DFT results

Task: estimate the HSE result for silicon moving by the Si(0)-Si(3+)-O route at the boundary of SiO2 with (110)-oriented silicon (entry 8 of model A, Si-Si length 2.34 Å, Si-O-Si angle 134 deg).
Answer: formation energy relative to the atom in crystalline Si 4.12 eV, energy change in the hop -0.680 eV and migration barrier 0.92 eV